Computed values

When hexagonal LaPt4Pd (space group P6/mmm, #191) is calculated with r2SCAN-L, the electronic density of states near the Fermi level (within about 0.4 eV) is 0.688 states/eV per atom. We ran DFT-LDA on Cr substituting for Pt in fluorite-type PtSn2 (space group Fm-3m) (1 in 8) (remark: doubtful) and found that its near-E_F spin polarization is -8.21 %. We ran r2SCAN+D3(BJ) on a neutral vacant Ga site (site 3 of 6) in rhombohedral Ga6AlPAs6 (space group R3m, #160) (42-atom host supercell) and found that its calculated width of the largest electronic gap close to E_F is 0.679 eV and its calculated HOMO-LUMO gap is 0.000 eV. We ran optB88-vdW on a neutral B interstitial defect in rhombohedral Ti2Hf2MoC5 (space group R-3m, #166) (supercell size: 40 atoms, reference: pure elements) (remark: doubtful: it includes the strain energy of another functional's geometry) and found that its formation enthalpy is 2.54 eV. When a tetragonal Mg3Ge2(100) slab (space group P43212, #96) (10.6-Å-thick slab) is calculated with TM, the electronic density of states near the Fermi level (within about 0.2 eV) is 0.297 states/eV per atom. When tetragonal Fe8Si (space group I4/mmm, #139) is calculated with DFT (r2SCAN) (remark: doubtful: it relaxed to a cell whose proportions differ from the given one's by over 8%), the net magnetic moment μ is 2.32 Bohr magnetons per atom. We ran HISS+SOC on trigonal CdZn2Se2Te (space group P3m1, #156) and found that its calculated minimum direct band gap is 1.508 eV and its directional harmonic mean hole mass ⟨1/m_h*⟩⁻¹ is 0.255 m_0. We ran hybrid DFT (HSE06) on KIrS2 (space group R-3m) and found that its calculated width of the largest electronic gap close to E_F is 2.317 eV and its calculated HOMO-LUMO gap is 2.317 eV. When triclinic Hg6As3PCl4 (space group P1, #1) is calculated with r2SCAN+D3(BJ), the E_f is -0.36 eV atom⁻¹. When tetragonal Ca2Ir2GaSi (space group P4mm, #99) is calculated with r2SCAN+SOC, the electronic density of states near the Fermi level (within about 0.4 eV) is 0.388 states/eV per atom. We ran DFT (r2SCAN) on monoclinic ScGa3Al2N6 (space group P2, #3) and found that its strong-absorption onset (α = 10 μm⁻¹) is 4.275 eV, its reflectance (589 nm) is 16.62 %, its n at 589 nm is 2.377, its Im(ñ) at 589 nm is 0.000, its n at 193 nm is 2.889 and its Im(ñ) at 193 nm is 1.751. We ran hybrid DFT (HSE06) on a monoclinic Ti2Nb3Ru5(100) slab (space group C2/m, #12) (12.9-Å-thick slab) and found that its calculated E_gap is 0.00 eV. When a hexagonal BaCuBi(11-20) slab (space group P-6m2, #187) (11.6-Å-thick slab) is calculated with DFT-LDA (remark: doubtful: it includes the strain energy of another functional's geometry), the surface energy γ is 0.73 J/m2. When a tetragonal CoPd2(001) slab (space group I4/mmm, #139) (22.2-Å-thick slab) is calculated with SOGGA, the work function Φ is 4.87 eV. When a hexagonal La2Ni3Ge(11-20) slab (space group P-6m2, #187) (4.1-Å-thick slab) is calculated with DFT (r2SCAN), the surface energy γ is 1.32 J/m2. We ran hybrid DFT (HSE06) on a neutral H interstitial defect in rhombohedral Nb3N2 (space group R-3c, #167) (40-atom host supercell) and found that its electronic density of states near the Fermi level (within about 0.4 eV) is 0.366 states/eV per atom. We ran PBEsol+DMFT on an Os substitutional on Fe in orthorhombic Sc3FeC3 (space group Cmcm, #63) (sublattice concentration 1/4) and found that its maximum dynamically screened moment of a d shell in the paramagnetic state is 0.734 Bohr magnetons and its largest instantaneous d-electron local moment is 1.832 Bohr magnetons. We ran sX-LDA on an orthorhombic InGaBSb3(100) slab (space group Imm2, #44) (4.1-Å-thick slab) (remark: doubtful: this k-mesh is coarse for a metal) and found that its valence band maximum below the vacuum level is 4.74 eV. When a cubic NbMnCoGa(110) slab (space group F-43m, #216) (4.2-Å-thick slab) is calculated with DFT (r2SCAN), the net magnetic moment μ is 0.96 Bohr magnetons per atom. When a neutral C vacancy (next to 4 Hf and 2 Ti) in HfTi2C3 (space group I4/mmm) (30-atom cell, from the pure elements) is calculated with PET-OMAD-S (machine-learned potential), the formation enthalpy is 0.92 eV. When the (110) surface of Hf4CN3 (space group P4/mmm) (11.3 Å film) is calculated with DFT (r2SCAN), the surface energy γ is 1.71 J/m2. When a Mo substitutional on Hg in stannite Cu2HgSnS4 (sublattice concentration 1/4) is calculated with hybrid DFT (HSE06), the calculated HOMO-LUMO gap is 0.000 eV and the maximum atom-resolved spin moment is 1.361 Bohr magnetons. When a tetragonal HfTi3Cu2(110) slab (space group P4mm, #99) (8.4-Å-thick slab) is calculated with HISS, the calculated E_gap is 0.00 eV. When a neutral native Ba interstitial in trigonal BaRuSbO6 (space group P312, #149) (supercell size: 27 atoms, reference: pure elements) is calculated with MS-B86bl (remark: doubtful: it includes the strain energy of another functional's geometry), the formation enthalpy is -3.00 eV. When monoclinic In2SSe2 (space group C2/m, #12) is calculated with r2SCAN+rVV10, the E_f is -0.68 eV atom⁻¹. When a 2D sheet of rhombohedral Mg2SeI2 (space group R-3m, #166) (2-layer stack) is calculated with rMS-RPBEl, the E_vac − E_CBM is 3.01 eV. We ran MACE-MPA-0 (machine-learned potential) on hexagonal NiPdGe (space group P-62m, #189) and found that its E_f is -0.33 eV atom⁻¹. When neutral antisite Al on the In sublattice (site 4 of 4) in monoclinic ScIn4AlN6 (space group C2, #5) (supercell size: 36 atoms, reference: pure elements) is calculated with BLYP (remark: doubtful: it includes the strain energy of another functional's geometry), the formation enthalpy is -3.72 eV. We ran hybrid DFT (HSE06) on a tetragonal CrGeO4(100) slab (space group I41md, #109) (9.3-Å-thick slab) (remark: doubtful: it includes the strain energy of another functional's geometry) and found that its surface energy γ is 0.87 J/m2. When hexagonal NaO (space group P-6m2, #187) is calculated with DFT (PBEsol), the modulus of rigidity (Hill average) is 21.99 GPa, the Young's modulus (Voigt–Reuss–Hill average) is 57.12 GPa, the elastic tensor component C11 is 101.7 GPa, the elastic tensor component C12 is 55.15 GPa, the elastic tensor component C13 is 6.83 GPa and the elastic tensor component C33 is 94.99 GPa. We ran PET-OMat-S (machine-learned potential) on rhombohedral ZrTaCoNi3 (space group R3m, #160) and found that its bulk modulus K is 187 GPa. When rhombohedral Sc4Ni2ZnGa (space group R-3m, #166) is calculated with DFT (PBEsol), the elastic tensor component C33 is 173.3 GPa, the elastic tensor component C44 is 40.42 GPa, the Poisson's ratio (Hill) is 0.313, the isotropic aggregate V_P is 5.453 km s⁻¹, the isotropic aggregate V_S is 2.845 km s⁻¹ and the Debye temperature Θ_D from the average sound velocity is 371.1 K.